Simulation summary

crystal & symmetry & system & theory & remark & result \\
\hline
thermal ALD of rhodium on Rh(111) with RhH(PF$_{3}$)$_{4}$ as the precursor and 1,3-cyclohexadiene as the co-reactant & - & doses: 10 Pa for 2 s then 100 Pa for 10 s, with 5 s purges, chd: 1,3-cyclohexadiene & a mean-field microkinetic model on r2SCAN+rVV10//rev-vdW-DF2 (worse than guessing on published processes) & this model missed its lab check; the slab's lower magnetic state isn't used; unlimited, CVD-like growth from an endless supply of gas, with solid Rh2P favoured & net Rh growth per cycle (100 °C) 5.1 atoms/nm² \\
indium gallium zinc oxide & P2/m, no. 10 & H$_\text{i}$–N$_\text{O}$ center, with its cations ordered, on the O site with 2 Ga + 2 Zn neighbours at a mean 2.03 Å, net spin 1 μB at charge +3 and 0 μB at charge +2, in a metastable form at charge +2 & HSE06 & one charge is never the lowest (negative U); the pair isn't bound at some charges & mass-weighted displacement ΔQ between the charge states (+3/+2) 3.32 amu^½ Å; largest displacement of an atom between the charge states (+3/+2) 0.25 Å \\
ferroelectric orthorhombic hafnium(IV) oxide & - & Ta$_\text{Hf}$–Al$_\text{Hf}$ center, charge -1, spin 1/2, about C1 symmetry, nucleus: Al with 6 O at 1.89 to 2.10 Å, part of the defect, 3.73 Å from the atom with the most spin & DD-PBE0 on HSE06 geometries & the electron may be partly the host's own & net spin on the atom (in its Voronoi cell) 0.000 electrons \\
3C-SiC (F-43m) with Mg on 6.25% of the C sites (3.0×10²¹ cm⁻³) & - & periodic array of neutral dopants, at the undoped r2SCAN lattice, site symmetry 3m, no spin-orbit coupling & r²SCAN & not checked against measurements; another form is close in energy, and other methods may prefer it & shift on doping of the fourth-lowest level into which the valence band edge splits 1.817 eV; spectral weight of the fourth-lowest level into which the valence band edge splits 10 % \\
a-InGaZnO (In:Ga:Zn = 2:1:2) & - & Zn atom (with a share of the trapped electrons; neighbours O at 2.10, 2.13, 2.15 and 2.27 Å; nearest metal Ga at 2.61 Å; 1.92 Å from the defect) at an O vacancy (charge 0; the missing O was bonded to 2 Ga and 1 Zn; nearest metals Ga at 1.3 Å, Zn at 1.9 Å, Ga at 2.7 Å, Zn at 2.8 Å and In at 3.4 Å) & r²SCAN & such values missed their lab check; a learned potential made the glass; includes a lasting rearrangement of the glass; the sign means little, as η is near 1 & quadrupole coupling C_Q of ⁶⁷Zn 10.8 MHz; field-gradient asymmetry η 0.93 \\
monoclinic zirconium(IV) oxide & P2$_{1}$/c, no. 14 & Nb$_\text{Zr}$–C$_\text{O}$ center, charge 0, spin 1/2, on the O site with 4 Zr at a mean 2.21 Å, about C1 symmetry, nucleus: O with 3 Zr at 2.14 to 2.27 Å and 1 Nb at 2.33 Å, 2.63 Å from the atom with the most spin & HSE06 & this charge is never the stable one & principal ¹⁷O hyperfine value (smallest in size) -10.9 MHz; principal ¹⁷O hyperfine value (middle in size) -11.1 MHz; principal ¹⁷O hyperfine value (largest in size) -25.1 MHz; core-polarization part of the isotropic ¹⁷O hyperfine coupling 3.51 MHz \\
titanium disilicide & Fddd, no. 70 & randomly distributed substitutional Ta on Ti sites, 6.2 per 100 lattice sites, or 19% of the Ti sites, atoms at rest, averaged over directions & PBEsol + Kubo-Greenwood & the extrapolation to zero broadening is over 20% unsure; may be somewhat high, as the method gives the perfect crystal a resistivity too & residual resistivity 7.6 μΩ cm; residual resistivity per defect concentration 1.2 μΩ cm per % of sites \\
α-gallium mononitride & - & F$_\text{i}$–Sn$_\text{Ga}$ center, charge +1, spin 1/2, about C1 symmetry, nucleus: Ga with 4 N at 1.92 to 1.97 Å, 1.94 Å from the atom with the most spin & DD-PBE0 on HSE06 geometries & - & quadrupole coupling eQVzz/h of ⁶⁹Ga -16.1 MHz; net spin on the atom (in its Voronoi cell) -0.006 electrons \\
pre-reaction complex of Co(acac)2 with HN(CH$_{3}$)$_{2}$ in the gas-phase protolysis giving Co(N(CH$_{3}$)$_{2}$)(acac) and Hacac & - & quartet; Hacac: acetylacetone (enol), acac: acetylacetonate & ωB97M-V//ωB97X-D3(BJ) & not checked against measurements & enthalpy at 298 K relative to the separated reactants -59.1 kJ/mol \\
α-cristobalite SiO$_{2}$(101) surface with 4.9 single silanol groups per nm² & - & surface O atom (bonded to Si, and to Sb of the adsorbate; 0.3 Å below the adsorbate-free surface's top heavy atom) beside the adsorbed product of the step O-SbCl2* + H → O-SbCl* + HCl (earlier: SbCl3 binds at O-H and loses Cl as HCl), coverage 0.61 per nm² & r2SCAN on r2SCAN+rVV10 geometries & the product may have lower forms; less sure, as electrons probably drifted into a level that the hole pulls down & Bader charge of O (with the core hole, counting its charge) -0.85 e \\
a-Al$_{2}$O$_{3}$/a-SiO$_{2}$ stack & - & O atom (bonded to 1 H at 1.01 Å and 2 Al at 1.75 to 1.85 Å; bonded to the added H; 2.3 Å into the amorphous Al2O3 from the interface) at an O vacancy with added 2 H (charge +4; 2.0 Å into the amorphous Al2O3 from the interface) in a stack & PBEsol ΔSCF on HSE06 geometries & atoms' shifts narrowly missed their lab check; one small model of the interface; includes a wider rearrangement of the stack; an unsure alignment; atoms move off their sites; the passivant doesn't stay bonded at the defect & core-level O 1s binding-energy shift (relative to the mean line inside the amorphous Al2O3 without the defect) 3.20 eV; initial-state part of the O 1s shift (relative to the mean line inside the amorphous Al2O3 without the defect) 2.83 eV; final-state (screening) part of the O 1s shift (relative to the mean line inside the amorphous Al2O3 without the defect) 0.37 eV \\
amorphous In-Ga oxide (In:Ga = 1:5) & - & O atom (bonded to 1 In and 2 Ga at 1.87 to 2.09 Å), defect-free, quenched sample 5 & LAK on r2SCAN geometries & such values missed their lab check; a learned potential made the glass & quadrupole coupling C_Q of ¹⁷O 4.36 MHz \\
dissociation of adsorbed CHNH into adsorbed CH and NH on the Al-terminated Ni$_{2}$Al$_{3}$(10$\bar{1}$1) surface & - & - & r2SCAN+rVV10//rev-vdW-DF2 & the same calculation in rev-vdW-DF2 missed its lab check & activation barrier from the adsorbed reactant 1.46 eV \\
single Sb adatom at a close-packed step on the Al(100) surface & - & - & r2SCAN+rVV10 & not checked against measurements & adsorption energy at the step's foot, from the free atom (negative if bound) -3.615 eV \\
acac ligand loss from Al(acac)Cl* to form AlCl* + acac* on the Al/Ru-terminated (110) surface of RuAl & - & acac: acetylacetonate & RPBE//rev-vdW-DF2 & this method puts whole depositions too far uphill & reaction energy (each species adsorbed separately) 0.35 eV \\
alpha-Al2O3 & R-3c & F on O's site next to Ga on Al's site, charge 0, spin 1/2, about C1 symmetry, nucleus: O with 3 Al at 1.81 to 1.93 Å and 1 Ga at 2.25 Å, 2.25 Å from the atom with the most spin & r2SCAN on HSE06 geometries & this charge is never the stable one; in a test radical the isotropic part was over 25% off the all-electron value & isotropic ¹⁷O hyperfine coupling a -77.2 MHz; axial ¹⁷O hyperfine coupling b (A∥ = a + 2b) -9.46 MHz \\
amorphous Ga$_{2}$O$_{3}$ (a-Ga$_{2}$O$_{3}$) & - & O atom (bonded to 3 Ga; 3.49 Å from the defect) at interstitial H (charge -1; as H on metal; nearest metals Ga at 1.5 Å, Ga at 2.6 Å, Ga at 3.4 Å, Ga at 3.4 Å and Ga at 3.5 Å) & r²SCAN & such values missed their lab check; a learned potential made the glass; usually not the lowest form at this charge & quadrupole coupling C_Q of ¹⁷O 5.49 MHz; field-gradient asymmetry η 0.21 \\
a-InGaZnO (In:Ga:Zn = 2:3:1) & - & O atom (neighbours Ga at 1.84 Å (which has 4 O), Ga at 2.03 Å (5 O), Ga at 2.16 Å (5 O), In at 2.25 Å (6 O)), defect-free, quenched sample 1, 1 eV broadening, energy scale calibrated to ZnO's measured peak & LAK with a full core hole on r2SCAN geometries & not checked against measurements; a learned potential made the glass & peak cross-section of the O K-edge absorption (1st of 3 peaks) 1.45 Mb; peak cross-section of the O K-edge absorption (2nd of 3 peaks) 0.85 Mb; peak cross-section of the O K-edge absorption (3rd of 3 peaks) 0.64 Mb \\
the reaction Hf(CH3)2Cp2* + H* → Hf(CH3)2(Cp)* + CpH* on Hf/N-terminated HfN(100) & - & - & r2SCAN+rVV10//rev-vdW-DF2 & this method puts whole depositions too far uphill; an adsorbed state has a lower form, perhaps behind a barrier & reaction energy (each species adsorbed separately) -1.43 eV \\
freestanding HfO$_{2}$ membrane with (101) faces and 6 cation layers, derived from the tetragonal P42/nmc polymorph & - & indexed on a 3.6 × 3.6 × 5.2 Å cell, with 2 H2O taken up on each face, doped with 1 Si for Hf per 45 Å² cell, dopants in the second cation layer at the face with the lower vacuum level before doping & PBEsol on r2SCAN+rVV10 geometries & not checked against measurements & solution energy (taking up α-cristobalite and giving off monoclinic HfO2) 0.434 eV per Si \\
amorphous Si3N4 with 4.3 NH2 and 4.3 NH per nm² & - & etch step (*N)2(*NH)Si(OH) + H2O(g) → (*N)2Si(OH)2···*NH2 (H2O adding across the Si-N back bond (to *NH), with a neighbouring group of the surface as the proton's relay), at the Si that starts bonded to O at 1.64, N at 1.71, N at 1.79 and N at 1.86 Å, 1.16 nm² cell & r2SCAN+rVV10 & one patch of a glass that a learned potential made; one site of one small amorphous model; other bonds change too; the surface is metastable, as it has a lower form & zero-point correction to the activation barrier (from the adsorbed state) -0.04 eV; zero-point correction to the transition-state energy (relative to the separated reactants) 0.06 eV \\
(111) surface of germanium with one Cl atop every top-layer Ge atom & - & etch step (*Ge)GeCl3 + *Ge-Cl → *Ge-*Ge + GeCl4(g), where the two that stay were already bonded before the step (GeCl4 leaving, with a neighbour's Cl; once the site has reacted with 2 HCl), 1.25 nm² cell & HSE06-D3(BJ)//r2SCAN+rVV10 & r2SCAN+rVV10 missed its lab check on barriers; includes the strain of a crowded layer; its electronic state is in doubt & activation barrier 0.47 eV; overall barrier (largest rise from any state to a later one, desorption included) 0.68 eV \\
amorphous SrTiO3 & - & reaction Sr-O + NH3 → Sr-NH2 + H-O of one molecule with one Sr-O bond, at one 2.79 Å bond picked as typical, with the attacked Sr bonded to 8 O, and the leaving O to 3 Ti and 2 Sr at angles of 75°, 83°, 88° and 161° to the bond & r2SCAN on r2SCAN+rVV10 geometries & the same calculation in r2SCAN+rVV10 missed its lab check on reaction energies; a learned potential made the glass; other bonds change too; the search is unsure in glasses with a metal; the attacked bond doesn't fully break & reaction energy (from the free gas and the empty glass, negative if favourable) 1.53 eV \\
zinc-blende gallium(III) antimonide & - & Te$_\text{Sb}$–Si$_\text{Sb}$ center, in its lowest form at each charge & r²SCAN & not checked against measurements & lowest principal value of the elastic dipole (positive if it expands the crystal) (charge 0) -4.0 eV; middle principal value of the elastic dipole (positive if it expands the crystal) (charge 0) -4.0 eV; highest principal value of the elastic dipole (positive if it expands the crystal) (charge 0) -3.7 eV \\